DFT results

Formula & Symmetry & Method & Result \\
\hline
Sr$_{4}$Sb$_{2}$O & I4mm, #107 & DFT-HSE06 & conduction-band effective mass 0.23 m₀ \\
TaW2Nb & Pm & DFT-r2SCAN & avg. NN distance at the Nb site (8 neighbors) 2.799 Å \\
ordered In$_{0.6}$Ga$_{0.4}$As & R3m, #160 & DFT-HSE06 & calculated bandgap energy 0.36 eV \\
In2GaNAs2 & P3m1 & DFT-HSE06 & density of electronic states g(E) within roughly 0.2 eV on either side of the Fermi level 0.061 states/eV per atom; Hill-averaged shear modulus G$_{H}$ 34.29 GPa; Hill-averaged Young's modulus 89.54 GPa; C11 123.7 GPa; C12 52.51 GPa; C13 44.29 GPa \\